Task: estimate the r²SCAN result for ordered CuAl0.5Ga0.5O2 [Imm2].
Answer: ΔE_mix vs. P63/mmc CuAlO2 and P63/mmc CuGaO2 8.991 meV/atom